Calculated properties

formula; theory; shortest Ge-O distance (centre to ligand) [Å]; longest Ge-O distance (centre to ligand) [Å]; intrinsic atomic orbital charge on the central Ge [e]; Bader charge on the central Ge [e]
gaseous Ge(OtBu)2; PBE0-D3(BJ); 1.765; 1.800; 0.79; 1.27